Ni5Sn (R32), no spin by HSE06 → DOS within ~0.4 eV of EF 0.783 states/eV per atom, ΔE relative to the ferromagnetic (FM) start 210.0 meV per Ni atom
IrRu3Ge4 (R3) by PBEsol → V/N 14.3 Å3/atom